thermally activated ALD of TiSi on the (210) plane of TiSi terminated by silicon (cell edges a > c > b), dosing TiBr4 and then SiH2Cl2, doses: 10 Pa for 2 s then 100 Pa for 10 s, with 5 s purges by a mean-field microkinetic model on optB88-vdW//rev-vdW-DF2 (worse than guessing on published processes) (remark: this model missed its lab check; no growth of TiSi; that may be false, as this functional puts deposition too far uphill) => net Si growth per cycle (400 °C) 0.015 atoms/nm², net Ti growth per cycle (400 °C) 0.0074 atoms/nm²
gas-phase reaction In(acac) → In + acac, acac: acetylacetonato by a collision-limit estimate on ωB97M-V//PBE0-D3(BJ) (remark: not checked against measurements; spin-orbit coupling is treated only roughly) => log10 of an upper bound on the high-pressure rate constant in s⁻¹ (200 °C) -24.0, log10 of an upper bound on the high-pressure rate constant in s⁻¹ (300 °C) -16.8, log10 of an upper bound on the high-pressure rate constant in s⁻¹ (400 °C) -11.8